{"formula": "perovskite cell of 8 CaTiO₃ units with co-substitution of 2 Ca by Bi and 2 Ti by Sc", "case": "one quasi-random cell, stress-free, space group P1", "xc": "r2SCAN+rVV10", "remark": "not checked against measurements", "effective coordination number of Ca": 7.1, "largest displacement of Ca from its ideal site [Å]": 0.30, "mean bond length of Ti [Å]": 1.952, "shortest bond of Ti [Å]": 1.874, "effective coordination number of Ti": 5.7, "largest displacement of Ti from its ideal site [Å]": 0.17}